Calculated properties

Within DFT (r2SCAN), CsInCl₂ [C2/c, No. 15] is found to have a mean distance from the Cl site to its 5 nearest neighbours of 3.278 Å.

Sr₂ZnO₂Cl₂ [C2/m, No. 12] was studied in DFT (r2SCAN), where its mean distance from the Cl site to its 5 nearest neighbours equals 3.136 Å.